| formula | system | functional | remark | result |
|---|---|---|---|---|
| Al + K system (two neutral atoms in free space) | lowest-energy state found, zero impact parameter, as a function of c.m. collision energy | scalar-relativistic Hartree-Fock | not checked against measurements | distance of closest approach (at 1000 eV) 0.4246 Å; distance of closest approach (at 3000 eV) 0.2597 Å |
| hydroxylated anatase TiO2(001), with 4.7 terminal OH per nm² | F atom (in F5Mo; bonded to Mo; one of 3 alike) of reacted MoF6 (split into F5MoO (with O from the slab, on Ti) and F (on Ti)), coverage 0.78 per nm² | r2SCAN ΔSCF on r2SCAN+rVV10 geometries | not checked against measurements; the real surface's full reconstruction is left out; other products may be lower; less sure, as electrons probably drifted into a level that the hole pulls down | core-level F 1s binding-energy shift (relative to F bonded to Mo in gaseous MoF6) -1.65 eV; final-state (screening) part of the F 1s shift (relative to F bonded to Mo in gaseous MoF6) -1.17 eV |